According to GGA-PBEsol, trigonal GaSnSb (space group P3̄m1, trigonal) (+1.5% uniaxial deformation along [11̄00]) has a density of states N(E) averaged over approximately EF ± 0.2 eV of 0.050 states/eV per atom, an E_strained − E_unstrained of 1.268 meV atom⁻¹ and an axial stress under uniaxial loading (tensile positive) of 0.887 GPa.
At the GGA-PBEsol level, cubic FePtRhGe (space group F4̄3m, cubic) shows a formation energy per atom of -0.15 eV atom⁻¹.
According to WC, orthorhombic SrMgZn₂Ga (space group Imm2, orthorhombic) has a volume per atom of 21.4 Å³ per atom.
According to GGA-PBEsol, tetragonal AuPd₂Zn (space group P4/mmm, tetragonal) has a theoretical Eg of 0.00 eV.
According to HSE, tetragonal CsNaMg₂As₂ (space group P4mm, tetragonal) has a bulk elastic modulus of 21 GPa.
According to GGA-PBEsol, tetragonal YB₂C₂ (space group P4/mbm, tetragonal) (with the lattice vectors of LaB₂C₂) has a density of states N(E) averaged over approximately EF ± 0.2 eV of 0.204 states/eV per atom.
According to DFT-LDA, trigonal Ba₃Al₂MoO₉ (space group P3̄m1, trigonal) (remark: doubtful: it includes the strain energy of another functional's geometry) has a formation energy per atom of -3.10 eV atom⁻¹.
According to r²SCAN, α-Si3N4 (space group P31c) has a lattice parameter a of 7.752 Å, a cell parameter along the c axis of 5.619 Å, a crystallographic density Dx of 3.186 g/cc, an average nearest-neighbor distance of 1.727 Å, a minimum first-shell coordination distance d_min of Si of 1.720 Å and a maximum first-shell Si–neighbour separation r_max of 1.749 Å. When it is measured, a = 7.748, c = 5.618 Å (α, 298 K) and the density is 3.2 g/cm³ (α, 300 K).